DFT results

Within DD-r2SCAN, an Os dopant on a Hf site (OsHf) in monoclinic hafnium oxide (N↑ − N↓ equivalent to 3 μB at q = +1 and 2 μB at q = 0) is found to have a generalised configuration coordinate offset ΔQ between the +1 and 0 charge states of 1.61 amu^½ Å and a peak atomic displacement for the +1/0 charge-state pair of 0.13 Å.